Calculated properties

[r²SCAN] LiLa₂NbO₆ (P2₁/c): theoretical E_g = 3.95 eV
[HSE06+D3] SbAsTe₃ (P1): theoretical E_g = 0.26 eV
[HSE06] Li₅CuO₄ (C2/m): theoretical E_g = 2.68 eV
[HSEsol] Na₃Tm₅Ag₂Te₁₀ (P-3m1) (remark: 4f moments left out): total magnetic moment per atom = 0.00 μB/atom
[HSE06] CaC₂ (I4/mmm): theoretical direct gap E_g^dir = 3.76 eV
[r²SCAN] LiVO₃ (C2/c): volume per atom = 10.1 Å³/atom
[r²SCAN+rVV10] Rb₂HfI₆ (Fm-3m): volume per atom = 41.9 Å³/atom
[r²SCAN+rVV10] CaBe2Ge2-type SrPd₂Sb₂: total magnetic moment per atom = 0.00 μB/atom